First-principles data

V_O in monoclinic HfO₂ (charge -2, spin 1, on the O site with 4 Hf at a mean 2.20 Å, about C1 symmetry, nucleus: Hf with 6 O at 2.05 to 2.29 Å, 3.3 Å from the atom with the most spin) was studied in PBEsol on HSE06 geometries (remark: hardly checked against measurements for such a metal; the ground state is unsure; the orbital term is left out, and may be large; the isotropic part lacks core polarization), where its isotropic ¹⁷⁷Hf hyperfine coupling a equals -1.23 MHz and its axial ¹⁷⁷Hf hyperfine coupling b (A∥ = a + 2b) equals -1.50 MHz. an isolated neutral La–Pt atom pair (lowest state found, referenced to the free atoms) was studied in scalar-relativistic PBE0 (remark: not checked against measurements), where its interaction energy (0.9 Å apart) equals 535.9 eV, its interaction energy (1 Å apart) equals 328.9 eV and its interaction energy (1.1 Å apart) equals 202.0 eV. Within transition-state theory with Eckart tunneling on r2SCAN-D4//ωB97X-D3(BJ), the gas-phase protolysis InCl3 + HI → InCl2I + HCl (remark: the same calculation in ωB97M-V missed its lab check on rates; overstated, as the saddle lies below the reactants) is found to have a log10 of the rate constant in cm³ molecule⁻¹ s⁻¹ (100 °C, high-pressure limit) of -9.7, a log10 of the rate constant in cm³ molecule⁻¹ s⁻¹ (200 °C, high-pressure limit) of -10.0, a log10 of the rate constant in cm³ molecule⁻¹ s⁻¹ (300 °C, high-pressure limit) of -10.3 and a log10 of the rate constant in cm³ molecule⁻¹ s⁻¹ (400 °C, high-pressure limit) of -10.7. Within scalar-relativistic MP2, an isolated pair of neutral F and Mg atoms (lowest electronic state found, relative to the separate atoms) (remark: not checked against measurements) is found to have an interaction energy (0.4 Å apart) of 540.8 eV, an interaction energy (0.45 Å apart) of 388.5 eV, an interaction energy (0.5 Å apart) of 285.7 eV, an interaction energy (0.6 Å apart) of 166.3 eV, an interaction energy (0.7 Å apart) of 106.8 eV and an interaction energy (0.8 Å apart) of 73.46 eV. the reaction Al(N(CH3)2)(acac)* → Al(acac)* + N(CH3)2* on Al-terminated RuAl(100) (acac: acetylacetonate) was studied in rev-vdW-DF2 (remark: this method missed its lab check), where its activation barrier from the adsorbed reactant equals 1.23 eV. Within optB88-vdW//rev-vdW-DF2, a (211)-oriented NbAl₃ surface (space group No. 139) (outer planes as cut: Al/Al/Nb/Al at depths of 0.0/0.4/0.8/1.3 Å, axes: 3.8 × 3.8 × 8.6 Å) (remark: not checked against measurements) is found to have a work function of 4.61 eV. Within rev-vdW-DF2, BHBr2 adsorbed on Mo(110) (remark: this method missed its lab check; some starts fell apart, so it may be short-lived) is found to have an adsorption energy (negative if bound) of -2.78 eV and a formation energy (against HBr(g), BH3(g) and H2(g)) of -4.34 eV. Within HSE06 on r2SCAN geometries, an In atom (neighbours O at 2.10, 2.11, 2.12, 2.14 and 2.35 Å; nearest metal Zn at 2.99 Å; 4.77 Å from the defect) at an O vacancy (charge +1; the missing O was bonded to 2 In and 1 Ga; nearest metals Ga at 1.8 Å, In at 2.4 Å, In at 3.0 Å, Zn at 3.1 Å and In at 3.4 Å) in InGaZnO₄ (amorphous, low density, 5.53 g/cm³) (remark: a learned potential made the glass; it may ionize in a larger cell; this form is never the stable one in HSE06) is found to have a net s spin on the atom (in its PAW sphere) of 0.004 electrons, a net p spin on the atom (in its PAW sphere) of 0.002 electrons and a net d spin on the atom (in its PAW sphere) of 0.000 electrons. the surface reaction Hf(NH₂)Cl₃_ads → Hf(NH)Cl₃_ads + H_ads on HfN(100), Hf/N termination was studied in RPBE//rev-vdW-DF2 (remark: the program warned about an electronic state), where its activation barrier from the adsorbed reactant equals 1.44 eV. Si–O bond cleavage in Si(OSiH₃)₂(OCH₃)-OSiH₃ (a cluster model of SiO₂) by HF in aqueous solution (with 3 extra explicit water molecules and 1 M etchant, via an associative route) was studied in ωB97M-V/C-PCM//B3LYP-D4 (remark: this method missed its lab check), where its Gibbs energy barrier at 25 °C (largest rise from the reactants or any minimum reached first) equals 72.2 kJ/mol and its log10 of the Eyring rate per bond in s⁻¹ (25 °C, 1 mol/L of etchant) equals 0.1. Within rev-vdW-DF2, an ordered monolayer of the carboxylic acid C9H18O2 (R-COOH → RCOO* + ½ H2, R = octyl) on bare Ta(110) (3.72 molecules per nm², 2 per cell) (remark: this kind of calculation missed its lab check; such tilts were far too large; a carboxylate has bent over, and binds through its carbon too) is found to have a mean tilt of the tails from the surface normal of 43.5 degrees. A Si atom (in C7H20NSi, which has no bond to the surface; bonded to 3 C and N) of reacted SiMe3(NEt2) (turned into C7H20NSi (with H from the slab, with no bond to the surface)) on amorphous SiO2 with 4.1 OH per nm² (coverage 0.69 per nm²) was studied in PBEsol ΔSCF on r2SCAN+rVV10 geometries (remark: its lab check passed, but had no case like this; one small patch, and a learned potential made the glass; the surface is metastable, as it has a lower form; other products may be lower), where its core-level Si 2p3/2 binding energy (from the vacuum level of the adsorbate-free surface, calibrated to one measured line) equals 106.75 eV and its core-level Si 2p3/2 binding-energy shift (relative to the substrate's own line) equals -1.84 eV. The removal of one surface atom as RuF4(g) on bare Ru(0001) following fluorine adsorption, 23.8 × 10¹⁴ cm⁻² F added (0.76 nm² surface cell) was studied in RPBE//r2SCAN+rVV10 (remark: not checked against measurements; a rebuilt layer, which a real surface needn't reach; an upper bound), where its removal energy (at the easiest site found, with any ligands taken from the surface) equals -0.22 eV. an extra Li atom in hydrogenated amorphous silicon carbonitride (SiCN:H) with 21% H (charge +1, Fermi level at mid-gap, mean over cells' lowest sites) was studied in DFT-r2SCAN (remark: not checked against measurements; the glass is a bond-switching model; the guest binds to a flaw of the glass in some cells; the glass settled further in some cells), where its solution energy (against bulk Li) equals -1.18 eV and its solution energy (against a free Li atom) equals -2.76 eV. Within DFT-r2SCAN, silicon-doped HfO₂ in the non-polar orthorhombic Pbcn structure, with Si on 3.12% of cation sites and uncompensated V_O on 3.12% of O sites (zero stress, one Hf₃₁SiO₆₂ special quasirandom structure (SQS)) (remark: not checked against measurements) is found to have an energy relative to the polar Pca21 phase of 31.0 meV per formula unit. An O atom (bonded to 3 In and 1 Ga; 2.68 Å from the defect) at an O vacancy holding one H (charge +1; as H on metal; the missing O was bonded to 2 In, 1 Ga and 1 Zn; nearest metals Zn at 1.8 Å, In at 2.0 Å, In at 2.1 Å, Ga at 2.8 Å and Ga at 3.5 Å) in non-crystalline In–Ga–Zn oxide with [In]:[Ga]:[Zn] = 3:1:2 was studied in HSE06 on r2SCAN geometries (remark: such values missed their lab check; a learned potential made the glass), where its quadrupole coupling C_Q of ¹⁷O equals 3.79 MHz. Within r2SCAN+rVV10 on rescaled rev-vdW-DF2 geometries, the Al-terminated Al₃Ta(110) surface with one Al atom at 4.0 Å depth replaced by Sn (remark: the same calculation in rev-vdW-DF2 missed its lab check on pure metals) is found to have a substitution energy (Sn taken from solid α-Sn, Al returned to solid Al) of 1.43 eV. the gas-phase reaction Te(OH) → Te + OH was studied in PBE0-D3(BJ), where its Te-O distance to the leaving ligand in the reactant equals 1.952 Å, its total Wiberg-Mayer bond order to the leaving ligand equals 0.99, its relaxed force constant of the bond that breaks equals 350 N/m, its Bader charge on the leaving ligand in the reactant equals -0.52 e and its electronic dissociation energy to unrelaxed fragments equals 281 kJ/mol. Within LC-ωPBE, a twofold-coordinated N with a dangling bond (bonded to two Si) near the Si₃N₄/Si(001) interface (0.1 Å into the Si from interface 2, total charge 0, reaction: N• + H2 → N-H + H) (remark: one path at one site in one model; the released atom ends up bonded, not free; not checked against measurements) is found to have a forward barrier of 0.22 eV. The initial uptake of bis(cyclopentadienyl)ruthenium after the inhibitor acetylacetone (enol) (100 Pa; a full layer wherever it stays) on bare TiN(100) versus amorphous Si3N4 with 4.3 NH2 and 4.3 NH per nm² (precursor at 10 Pa) was studied in transition-state theory on r2SCAN+rVV10 (no better than guessing on published processes) (remark: this method missed its lab check on sticking probabilities; first steps on ideal surfaces, not a film's selectivity; one patch of a glass that a learned potential made; the slab has a lower form; this approach missed its lab check on selectivity; uptake on TiN(100) may be too low), where its log10 of the uptake rate on TiN(100) over that on Si3N4 (150 °C) equals -36.4, its log10 of the uptake rate on TiN(100) over that on Si3N4 (250 °C) equals -29.3 and its log10 of the uptake rate on TiN(100) over that on Si3N4 (350 °C) equals -24.4. Within HSE06 ΔSCF on r2SCAN geometries, Ptᵢ in sapphire (Al₂O₃) (charge 0, atom: Pt with 3 O at 1.91 to 2.37 Å and 4 Al at 2.20 to 2.43 Å, part of the defect) (remark: such values missed their lab check, which had only other elements) is found to have a core-level Pt 4f binding-energy shift (relative to Pt on Al's site at charge +1) of -5.22 eV. Within HSE06 on r2SCAN+rVV10 geometries, wurtzite AlN alloyed with Y at 8.33% of the cation sites ((0001)-oriented film at +2% biaxial strain, single Al₄₄Y₄N₄₈ special quasirandom structure) (remark: this method missed its lab check) is found to have a calculated band gap (counting any defect levels) of 4.78 eV. The N_P–V_P pair in GaP (global-minimum configuration found for each charge state) was studied in DFT-HSE06 (remark: not checked against measurements), where its relaxation volume (charge +1, Fermi level at the valence band top) equals -27.7 Å³, its relaxation volume (charge +1, Fermi level at the conduction band bottom) equals -30.8 Å³, its slope of the formation energy with tensile biaxial strain in the (001) plane (charge +1, Fermi level at the valence band top, minimum over orientations) equals 111 meV/%, its slope of the formation energy with tensile biaxial strain in the (001) plane (charge +1, Fermi level at the valence band top, maximum over orientations) equals 231 meV/%, its slope of the formation energy with tensile strain under uniaxial stress along [110] (charge +1, Fermi level at the valence band top, minimum over orientations) equals 26 meV/% and its slope of the formation energy with tensile strain under uniaxial stress along [110] (charge +1, Fermi level at the valence band top, maximum over orientations) equals 164 meV/%. An ordered monolayer of the thiol C6H6S (R-SH → RS* + ½ H2, R = phenyl) on Cu(100) (clean surface) (4.51 × 10¹⁴ molecules/cm², 2 per cell) was studied in optB88-vdW on rev-vdW-DF2 geometries (remark: not checked against measurements; noisy by about 0.05 eV), where its work function of the uncoated surface equals 4.83 eV.